Simulation summary

r²SCAN+rVV10 predicts that C5H4N2O5Pb(001) [P21/c] (terminated by H (out of PbH2O) over H (out of PbH2O), O (out of CO2N), H (out of CHON), CON (out of CHON), C3O, CON (out of CO2N), H, PbHO (out of PbH2O), PbHO (out of PbH2O) and H, from the bulk band edges) has an ionisation energy of 5.84 eV.
HSE06 gives InAl2N3(100) [Cmc21] (terminated by InN over Al, from the bulk band edges) an ionisation energy of 6.10 eV.
HSE06 predicts that the (001) surface of Ag2CdZn3Ga2S8 [P1] (ending in S over CdZn, from the bulk band edges) has an ionisation energy of 6.64 eV.
r2SCAN gives ordered Hf0.5Ti0.5O2(010) [P2/c] (terminated by 2 O over Hf, from the bulk band edges) an ionisation energy of 8.28 eV.
HSE06 predicts that CuMg2O3(201) [C2/m] (terminated by O over CuMg2O, from the bulk band edges) has an ionisation energy of 5.75 eV.
HSE06 gives the (001) surface of C2H4LiO5P [P21/c] (ending in H over H (out of HO), O (out of HO), H, C, half a plane of O, P, half a plane of O, C, H (out of HO), O (out of HO), LiO and H, from the bulk band edges) an ionisation energy of 7.92 eV.
r2SCAN gives BaCuSi2P3(001) [P21/m] (terminated by Ba over 2 P, from the bulk band edges) an ionisation energy of 2.02 eV.
r2SCAN predicts that the (100) surface of HP2-SiS2 [P21/c] (ending in 2 S over Si, from the bulk band edges) has an ionisation energy of 7.25 eV.
HSE06 gives the (10-11) surface of rhodochrosite (manganese carbonate) (terminated by half a plane of MnO2 over CO, from the bulk band edges) an ionisation energy of 6.75 eV.
r2SCAN gives the (100) surface of RuSe2 [Pa-3] (ending in Se over Ru, from the bulk band edges) an ionisation energy of 5.36 eV.
r2SCAN predicts that the (11-2) surface of La5Ir2O12 [C2/m] (ending in O over IrO4, from the bulk band edges) has an ionisation energy of 4.24 eV.
HSE06 predicts that ErZnAsO(001) [P4/nmm] (terminated by half a plane of Zn over As, from the bulk band edges) (remark: 4f levels left out) has an ionisation energy of 4.89 eV.
r²SCAN+rVV10 gives C10H18N2O7(010) [Pc] (terminated by H (out of CHO) over O (out of CO), HO (out of H2O), H (out of H2O), CH, C (out of CO), CO (out of CHO) and C, from the bulk band edges) an ionisation energy of 6.91 eV.
r²SCAN+rVV10 gives BiSbTe3(0001) [R3m] (terminated by Te over Sb, from the bulk band edges) an ionisation energy of 4.83 eV.
HSE06 gives K4Ge(P2S6)2(11-1) [C2/c] (terminated by S over half a plane of K, S, S and K, from the bulk band edges) an ionisation energy of 5.87 eV.
HSE06 gives the (001) surface of NaFeF3 [Cmcm] (ending in NaF over F, from the bulk band edges) an ionisation energy of 4.87 eV.
HSE06 predicts that CaScS2F(001) [P4/nmm] (terminated by S over Sc, from the bulk band edges) has an ionisation energy of 5.79 eV.
r²SCAN+U predicts that the (01-12) surface of Fe2(SO4)3 [R-3] (ending in half a plane of O over O, from the bulk band edges) has an ionisation energy of 9.11 eV.
HSE06 gives Zr2Ru3Sb2(01-12) [R3m] (terminated by 2 Sb over 2 Ru, from the bulk band edges) an ionisation energy of 4.81 eV.
HSE06 gives the (110) surface of MgCo2S4 [Fd-3m] (ending in MgCoS2 over S, from the bulk band edges) an ionisation energy of 5.78 eV.
HSE06 predicts that YAgW2O8(11-1) [C2/m] (terminated by half a plane of O over half a plane of O and Ag, from the bulk band edges) has an ionisation energy of 8.60 eV.
HSE06 predicts that Mg2HgCdSe4(001) [I-42m] (terminated by Cd (out of HgCd) over 2 Se, from the bulk band edges) has an ionisation energy of 6.25 eV.
HSE06 predicts that the (001) surface of AgCuS [Pnma] (ending in Cu over Ag, from the bulk band edges) has an ionisation energy of 5.34 eV.
HSE06 gives the (001) surface of BaY2O4 [Pnma] (ending in O over O and Ba, from the bulk band edges) an ionisation energy of 5.77 eV.
HSE06 gives the (111) surface of cesium hexafluorocobaltate(IV) [Fm-3m] (terminated by Cs over 3 F, from the bulk band edges) an ionisation energy of 8.68 eV.
r2SCAN predicts that strontium zinc niobate(01-11) [P-3m1] (terminated by Sr2O2 (out of Sr3O3) over ZnNb2O6, from the bulk band edges) has an ionisation energy of 4.22 eV.
r²SCAN+rVV10 predicts that the (1-10) surface of C18H28Cl4N4O10S2Zn [P-1] (ending in H (out of CHS) over H (out of CH), H, C (out of CH), CH (out of COH), half a plane of H, N, H (out of CH), Cl, C (out of CH), half a plane of H, O (out of COH), H, Cl, O, H (out of CH), H, CH2, C (out of CH), CH, H, CS (out of CHS) and C2O2, from the bulk band edges) has an ionisation energy of 5.27 eV.
r²SCAN+rVV10 gives ordered AlSb0.75As0.25(110) [P-43m] (terminated by Al over 2 Sb, from the bulk band edges) an ionisation energy of 5.19 eV.
HSE06 gives copper(II) tetrafluoroborate(100) [C2/m] (terminated by F over B, F and 2 F, from the bulk band edges) an ionisation energy of 11.82 eV.
HSE06 predicts that Tl2TiF6(01-11) [P-3m1] (terminated by 2 F over F, from the bulk band edges) has an ionisation energy of 8.68 eV.
HSE06 predicts that the (110) surface of columbite-type NiV2O6 [Pbcn] (ending in VO over O, from the bulk band edges) has an ionisation energy of 9.10 eV.
r²SCAN+rVV10 gives SnGeO3(110) [P21/c] (terminated by Sn over 2 O, from the bulk band edges) an ionisation energy of 5.05 eV.